Calculated properties

Formula & Space group & Theory & Result \\
\hline
SrGeOTeS & P2$_1$2$_1$2$_1$ & HSE06+D3 & V/N 23.2 Å³ per atom \\
AgBiSCl$_2$ & Cmcm & HSEsol & formation enthalpy -0.69 eV/atom \\